With DFT (r2SCAN), we obtain for Sr2LaPd4Ge4 [Immm] a nearest-neighbour spacing d(Ge–Ge) of 2.46 angstrom, a shortest Pd–Ge bond length of 2.50 angstrom, a shortest Sr–Ge bond length of 3.26 angstrom and a shortest La–Pd bond length of 3.28 angstrom.
Calculations on SrMgAg [P-62m] with DFT (r2SCAN) yield a partial DOS of Sr 4d states at EF per eV and Sr atom of 0.90 and a partial DOS of Ag 4d states at EF per eV and Ag atom of 0.032.